Simulation summary

CdHgS2(10-10) slab (R-3m, rhombohedral), film thickness 7.1 Å; PBEsol+D3(BJ); ionization potential 5.06 eV
Cd2Zn3S2Te3(11-20) slab (R3m, rhombohedral), film thickness 8.4 Å; r²SCAN; ionization potential 5.67 eV